| compound | space group | method | result |
|---|---|---|---|
| KMo3Se3 | P63/m | r²SCAN | shear modulus G 20.4 GPa; elastic modulus (E) 51.4 GPa; Poisson's ratio ν 0.26; ρ 5.71 g/cm^3; K 26.5 GPa; elastic anisotropy (universal index) 5.0 |
| Y7NBr12 | R-3 | r2SCAN+rVV10 | Y 4d orbital occupancy per atom 1.8; band center ε_4d − EF of occupied Y states -3.19 eV; N 2p orbital occupancy per atom 4.1; band center ε_2p − EF of occupied N states -4.19 eV; Br 4p orbital occupancy per atom 5.3; band center ε_4p − EF of occupied Br states -5.24 eV |